DFT results

Task: estimate the HSE06 result for an added C atom (bonded to 4 Si at 1.80 to 1.93 Å; 5.9 Å into the 4H-SiC from the interface at the C face (000-1) of 4H-SiC) at interstitial C (charge -2; 5.9 Å into the 4H-SiC from the interface at the C face (000-1) of 4H-SiC) in a stack of SiO₂ on the polar planes of SiC (4H polytype) (remark: one small model of the interface; includes a wider rearrangement of the stack; atoms move off their sites).
Answer: ground-state IAO charge of C -1.07 e